Calculated properties

Task: estimate the rev-vdW-DF2 result for trigonal W2Mo2SeTe7 (P3m1) (uniaxial strain ε = +1% along [1-100]).
Answer: electron effective mass m* 0.79 mₑ